Calculated properties

MoRu3Cu2 (P4/mmm) | mBEEF | density of electronic states g(E) within roughly 0.2 eV on either side of the Fermi level: 1.298 states/eV per atom